AgSbO2F2 (C2/c, no. 15) by r²SCAN+U+rVV10 => net spin moment 0.00 Bohr magnetons per atom
B2AsP (I-42d, no. 122), temperature: 300 by Boltzmann equation in the hybrid HSE06 => average κL at 300 K (HSE06, BTE) 297.70 W/mK, phonon thermal conductivity κph in the direction where it is lowest, from the Boltzmann equation with HSE06 at 300 K 296.32 W/mK, anisotropy factor κ_lat(max)/κ_lat(min) at T = 300 K from the BTE with the HSE06 hybrid functional 1.01, average phonon broadening relative to mode frequency at 300 K from the BTE with the HSE06 hybrid functional 0.10 %, relative coherence contribution to the lattice thermal conductivity at 300 K (BTE, HSE06) 0.09 %